RPBE run on diffusion of the Ti self-interstitial along the (131) twin boundary in C54 TiSi2, with a the shortest axis and c the longest (remark: not checked against measurements) finished: ΔE_seg (reference: same defect in bulk TiSi2, negative = segregation favored) = -0.89 eV
r²SCAN run on diffusion of the interstitial H along the coincidence interface of C54 TiSi2(001) with Ti-terminated TiN(111), surface unit cell ratio 7:19, rotation angle 4.2°, TiN strain -3.1% and -3.6%, axis convention a < b < c (remark: this method missed its lab check; an idealized interface; the host has moments that may be an artifact; not relaxed in its magnetic state; the interface was relaxed in a higher electronic state) finished: ΔE_seg (reference: same defect in bulk TiSi2, negative = segregation favored) = -1.10 eV
r²SCAN run on diffusion of the interstitial C along the coincidence interface of C54 TiSi2(001) with Ta-terminated WC-type TaN(0001), surface unit cell ratio 7:19, rotation angle 4.2°, TaN strain -1.2% and -1.8%, axis convention a < b < c (remark: this method missed its lab check; an idealized interface; the host has moments that may be an artifact; not relaxed in its magnetic state) finished: ΔE_seg (reference: same defect in bulk TiSi2, negative = segregation favored) = -2.19 eV